Cu2ZnSiS2Te2 in Fmm2, #42, Cl_{S} center, 1 out of 8 | DFT (r2SCAN) | total spin moment per cell: 1 μ_B | maximum local spin moment: 0.215 μ_B
W2NCl8 in P-1, Br substituting for Cl (site 4 of 4), 1 in 24 | N12 (remark: doubtful: it includes the strain energy of another functional's geometry) | substitutional energy: 0.41 eV
NiPd5InSn in Amm2, #38 | MACE-MPA-0 (machine-learned potential) | isotropic shear modulus μ (Hill approximation): 42.86 GPa | isotropic Young's modulus in the Voigt–Reuss–Hill (VRH) scheme: 116.3 GPa | maximum phonon frequency at Γ (simulation cell): 194.1 cm-1 | alloy formation enthalpy from the P-6m2 parent compounds Ni6InSn and Pd6InSn: 17.70 meV/atom | ν (Hill average): 0.357 | longitudinal acoustic velocity (polycrystalline average): 4.245 km/s
Nb5Cr(010) surface in Cmmm, #65, 6.7 Å thick layer | HSE12s (remark: doubtful) | near-Fermi-level density of states (DOS, window half-width ≈ 0.2 eV): 0.938 states/eV per atom
BiSb5SeTe8 in Cm, #8, two-dimensional (2D) nanosheet, 2L | DFT-LDA | me*: 0.09 m₀
TiCoNi2Si2 in P21/m, (001) surface, 13.9 Å film | HISS | electron work function: 4.51 eV
Ba2Sr2SiGe in P-4m2, #115 | PBEsol+D3(BJ) (remark: doubtful: it includes the strain energy of another functional's geometry) | alloy formation enthalpy from the F-43m parent compounds BaSrSi and BaSrGe: 0.081 meV/atom
Rb2TeBr4I2 in I4/m, #87 | PET-MAD-S 1.6 (machine-learned potential) | atomic volume: 38.7 Å^3/atom